compound & symmetry & system & functional & remark & result \\
\hline
Cu2CoI4 & Fmm2, orthorhombic & (001) biaxial strain, ε = +0.75% & DFT (r2SCAN) & - & maximum site-projected spin moment 2.397 μB; median optical transition energy 5.356 eV; total energy per atom referenced to zero strain 0.304 meV per atom; avg. in-plane stress (+ = tension) 0.219 GPa \\
BeCd3S2Se2 & R3m, rhombohedral & in the unit cell of BeZn3S2Se2 & evGW@r2SCAN & - & calculated minimum vertical band gap 2.873 eV \\
BaPbAsCl & Pmm2, orthorhombic & in the unit cell of BaPbPCl & r2SCAN+rVV10 & - & average nearest-neighbour interatomic distance 2.963 Å; As-site bond length averaged over the 2 nearest neighbours 2.801 Å \\
FeHf2Si2 & P4/mbm, tetragonal & - & DFT (PBEsol) & - & electronic DOS in a window of about ±0.2 eV centered on the Fermi energy 0.582 states/eV per atom \\
WCu4 & R-3m, rhombohedral & - & EAM (force field) & - & elastic constant C11 143.9 GPa; elastic constant C12 83.08 GPa; elastic constant C13 63.16 GPa; elastic constant C33 193.9 GPa; elastic constant C44 26.04 GPa \\
BaCo2Si & Pmmn & - & DFT (PBEsol) & - & electronic DOS in a window of about ±0.2 eV centered on the Fermi energy 1.151 states/eV per atom; spin polarization P close to the Fermi level -66.81 %; maximum site-projected spin moment 0.907 μB \\
Bi2CuAgO4 & P-6m2, hexagonal & - & DFT-LDA & - & cell volume per atom 17.5 Å³/atom \\
Y6CP2S3 & C2/m, monoclinic & sheared by +4.5% between the [100] and [010] axes & DFT (r2SCAN) & - & calculated Eg 0.00 eV \\
LuVNO & P4/mmm, tetragonal & (001) biaxial strain, ε = +4.5% & PET-OMat-S (machine-learned potential) & - & total energy per atom referenced to zero strain 53.42 meV per atom; avg. in-plane stress (+ = tension) 13.95 GPa \\
Ca3YPt4 & I4/mmm & - & AM05 & - & calculated Eg 0.00 eV \\
Ag2Hg2TiS4 & I-42m, tetragonal & - & hybrid DFT (HSE06) & doubtful: it relaxed to a cell whose proportions differ from the given one's by over 8% & cell volume per atom 24.8 Å³/atom \\
Nb5WSi4 & P4/mmm, tetragonal & - & DFT (PBEsol) & - & bulk modulus 194 GPa \\
sodium hydrogen selenide & Ama2, orthorhombic & - & r2SCAN+D3(BJ) & doubtful: it relaxed to a cell whose proportions differ from the given one's by over 8% & hole eff. mass (directional harmonic avg.) 0.971 m₀; median optical transition energy 7.239 eV; ΔE (vs. P4/nmm phase) -16.50 meV per atom \\
ordered In0.5Al0.5Se & I-42d, tetragonal & - & DFT (PBEsol) & without LO-TO splitting & ω_max(Γ) 366 cm-1 \\
ZrTi2MoZn2 & Cmmm & - & DFT (PBEsol) & - & cell volume per atom 16.1 Å³/atom \\
Sr3NbN3 & Cmcm, orthorhombic & - & PET-OMat-S (machine-learned potential) & - & heat of formation -0.90 eV/atom \\
InGa2Sb3 & Imm2 & on the lattice of InAl2Sb3 & DFT (r2SCAN) & - & average nearest-neighbour interatomic distance 2.694 Å; Ga-site bond length averaged over the 4 nearest neighbours 2.680 Å \\
Fe3Ni & Immm, orthorhombic & - & PBEsol+DMFT & - & maximum PM-phase persistent d-shell moment 1.959 μB; max. instantaneous d moment 2.434 μB \\
Cs2PbTe2 & Ibam, orthorhombic & (001) biaxial strain, ε = -1.2% & DFT (r2SCAN) & - & cell volume per atom 50.8 Å³/atom \\
selenium dioxide & Pmc21, orthorhombic & (010) biaxial strain, ε = -1% & DSH & - & calculated Eg 6.57 eV \\
WCoRu3 & Cm, monoclinic & -0.5% [001] uniaxial strain & DFT (r2SCAN) & - & electronic DOS in a window of about ±0.2 eV centered on the Fermi energy 0.939 states/eV per atom; total energy per atom referenced to zero strain 0.335 meV per atom; uniaxial normal stress (compression negative) -1.502 GPa \\
Ru4IrPtNi2Al8 & Fmm2, orthorhombic & - & MACE-MPA-0 (machine-learned potential) & - & heat of formation -0.78 eV/atom \\
LuInCl6 & C2/c, monoclinic & - & Hartree-Fock & - & calculated minimum vertical band gap 12.54 eV \\
RhPt2Cu4Ni & I4/mmm & -1% biaxial strain in the (001) plane & DFT (PBEsol) & - & cell volume per atom 12.5 Å³/atom \\